DFT results

Crystal & Functional & Compliances at 0 K (S13) [1/TPa] \\
\hline
romarchite (SnO) & r²SCAN+rVV10 & -2.06 \\